DFT (r2SCAN) run on CuAlBr₄ (cuprous aluminum tetrabromide) (P-42c, no. 112) finished: net spin moment = 0.00 Bohr magnetons per atom
DD-r²SCANH with spin-orbit coupling run on TlC₂O₂ (C2/m, no. 12) finished: offset of the lowest direct gap above the band gap computed with DD-r²SCANH = 0.06 eV
DFT (r2SCAN) run on CsBiO2 (C2/c) finished: electron effective mass in the lightest direction = 0.91 m_e, electron effective mass in the heaviest direction = 1.59 m_e, electron DOS mass = 1.67 m_e, vertical energy gap from the conduction band edge to the next band up = 0.81 eV, minimum energy separation to the next conduction band for states near the CBM = 0.69 eV, smallest principal effective mass of holes = 1.31 m_e
r²SCAN with independent particles and HSE06's gap run on Na2HfF6 (P-31m), gap: HSE06, wavelength: 589, thickness: 500 finished: polarization-dependent absorption edge shift = 0.16 eV, α at λ = 589 nm = 0.00 per μm, ion-clamped dielectric constant within the independent-particle approximation (IPA) = 2.04, Abbe's number = 92.0